Simulation summary

crystal	space group	case	functional	volume [Å³ per atom]
LuBaP2O8	P-3m1	under an applied pressure of 2 GPa	HSE12s+SOC	15.2